According to r²SCAN, Ba12MgAu6 (space group Im-3) has a minimum Au–Au interatomic distance of 2.95 Å, a first-neighbor distance r(Ba–Au) of 3.22 Å and a first-neighbor distance r(Ba–Mg) of 4.24 Å.